Within r²SCAN, α-Li<sub>2</sub>O is found to have a calculated min. direct gap of 6.13 eV.

Within r²SCAN, LiCu2P in P-3m1 is found to have a calculated band-gap energy of 0.00 eV.

Li<sub>2</sub>OsO<sub>5</sub> in I4mm was studied in HSE, where its calculated band-gap energy equals 2.37 eV.

ZrO2: monoclinic ZrO2 with 1 Cl, 1 Nb and 1 O added, and 1 Zr removed, structure 98caac was studied in PBEsol, where its energy change from the start equals -0.61 eV.

Within band-to-band tunnelling in the simulated diode, from HSE06-matched PBE bands, 0.5-micron-thick InP with 1E15/cm³ doping is found to have a tunneling current density at breakdown (log10) of -11.3 A/cm².

GaAs with 47% AlAs, doped with 10^18.4 cm⁻³ Zn, grown at 900 °C with anion share 0.55 was studied in r2SCAN, where its log10 p (cm^-3) equals 18.17, its thermal ionisation energy of the acceptor equals 0.0512 eV and its supersaturation (μ − μ<sub>sat</sub>) equals -0.960 eV.

1T-TiTe<sub>2</sub> in P-3m1 was studied in r2SCAN+D4, where its energy barrier for interlayer sliding equals 2.74 meV/Å^2 and its sliding energy barrier (higher value if there are two interlayer gaps) equals 2.74 meV/Å^2.

The (001) surface of TmNi2In in Pmma was studied in RPBE, where its hydrogen adsorption energy calculated with the RPBE functional equals -0.20 eV, its nitrogen adsorption energy calculated with the RPBE functional equals -0.10 eV and its difference in energy of adsorption (H minus N) at the GGA-RPBE level equals -0.10 eV.

BaPrFe<sub>2</sub>Si<sub>6</sub> in P4mm was studied in r²SCAN (remark: 4f moments left out; the magnetic order is undecided), where its total magnetic moment per atom equals 0.24 Bohr magnetons per atom.

ReO<sub>3</sub>F in Cmc2<sub>1</sub> was studied in r2SCAN+rVV10, where its density ρ equals 6.71 g cm⁻³, its formation energy ΔE<sub>cp</sub> relative to the most competing phases equals 30 meV atom⁻¹ and its cohesive energy (E<sub>coh</sub>) equals 5.32 eV per atom.

Within PBEsol interface line-up with HSE06 oxide band edges, the HfN electrode on 1.8-nm-thick HfO<sub>2</sub> and 0.7-nm-thick SiO<sub>2</sub> with 1 Al and 1 Sc atoms in the capping plane plus 3 oxygen-plane and 4 contact-plane vacancies is found to have an effective metal work function of 4.68 eV.

Within TASK, BaCCl in C2/m is found to have an excess of the minimum direct energy gap over E<sub>g</sub> (DFT, TASK functional) of 0.15 eV.

K<sub>2</sub>Se<sub>2</sub>S in Cmc2<sub>1</sub> was studied in HSE, where its calculated min. direct gap equals 2.02 eV.

Within r²SCAN, LaGd<sub>2</sub>Al<sub>4</sub> in Immm is found to have a formation enthalpy of -0.45 eV per atom.

The (111) surface plane of Lu<sub>5</sub>Ir<sub>2</sub> in C2/c was studied in r²SCAN, where its E<sub>vac</sub> − E<sub>F</sub> equals 2.85 eV.

Within GGA-PBE, RaIr<sub>2</sub> in Fd-3m is found to have a density ρ of 15.68 g cm⁻³, a cohesive energy (E<sub>coh</sub>) of 5.16 eV per atom and a DOS at the Fermi level of 1.47 per eV per atom.